First-principles data

one Al atom replacing an N atom in the topmost plane of the TiN(100) surface, off-site relaxation of Al by RPBE on rescaled rev-vdW-DF2 geometries (remark: the same calculation in rev-vdW-DF2 missed its lab check on pure metals) -> substitution energy of Al for N, Al from solid Al, N returned to gaseous NH3 minus 3/2 H2 2.32 eV
Ag in place of one Si atom in the top plane of the Si/Ti-terminated C54-TiSi2(131) surface, axes a < b < c by BEEF-vdW on rescaled rev-vdW-DF2 geometries (remark: the same calculation in rev-vdW-DF2 missed its lab check on pure metals) -> substitutional energy of Ag at the Si site (μ_Ag and μ_Si from the pure solids) 0.94 eV, E_seg (vs. equivalent site 4.6 Å deep, negative when this site is preferred) -1.54 eV
Ti_Ir in a-Ir45Ta55, arithmetic mean over sites by RPBE on r2SCAN geometries (remark: not checked against measurements; a learned potential made the glass; only 2 sites gave a value) -> ΔE_sub, reference: bulk Ti, bulk Ir 0.40 eV
one zinc atom incorporated on the titanium sublattice of Ti5Si3 at 0.2 Å below the Si/Ti-terminated (0001) face by rev-vdW-DF2 (remark: this method missed its lab check on pure metals) -> substitutional energy of Zn at the Ti site (μ_Zn and μ_Ti from the pure solids) 0.42 eV, E_seg (vs. equivalent site 5.1 Å deep, negative when this site is preferred) -1.32 eV
substitutional I on one Sc site 4.8 Å below the Sc-terminated ScSi(010) surface, setting with b > a > c by rev-vdW-DF2 (remark: this method missed its lab check on pure metals; run without spin, though it may be magnetic; metastable, as a structure with a displaced host atom lies lower) -> ΔE for host + HI(g) → host with I replacing one Sc + ½ H2(g) + Sc(s) 3.78 eV
Ir-doped Pt(111) (one substitutional dopant, site 2.3 Å below the surface) by r2SCAN+rVV10 on rescaled rev-vdW-DF2 geometries (remark: the same calculation in rev-vdW-DF2 missed its lab check on pure metals) -> substitutional energy of Ir at the Pt site (μ_Ir and μ_Pt from the pure solids) 0.26 eV, E_seg (vs. equivalent site 4.6 Å deep, negative when this site is preferred) 0.04 eV
Sb in place of one Si atom 4.5 Å below the Si-terminated hexagonal MoSi2(10-11) surface by r2SCAN+rVV10 on rescaled rev-vdW-DF2 geometries (remark: the same calculation in rev-vdW-DF2 missed its lab check on pure metals) -> Sb-on-Si defect formation energy E_f (chemical potentials: gas-phase SbH3 − 3/2 H2 for Sb, elemental solid for Si) 0.84 eV
Si on Cu's site in amorphous Cu50Zr50, mean over sites by r2SCAN (remark: not checked against measurements; a learned potential made the glass) -> ΔE_sub, reference: bulk Si, bulk Cu -1.42 eV
Bi_Zr in a-ZrB2, arithmetic mean over sites by r2SCAN (remark: not checked against measurements; a learned potential made the glass) -> ΔE_sub, reference: bulk Bi, bulk Zr 4.87 eV
Pt in place of one N atom in the top plane of the N-terminated ε-TaN(10-11) surface, Pt relaxes off the site by rev-vdW-DF2 (remark: this method missed its lab check on pure metals) -> substitution energy of Pt for N, Pt from solid Pt, N returned to gaseous NH3 minus 3/2 H2 1.20 eV, E_seg (vs. equivalent site 4.8 Å deep, negative when this site is preferred) -5.70 eV